{"compound": "silicon disulfide", "space_group": "P42/nmc", "method": "rVV10", "B_0 [GPa]": 37}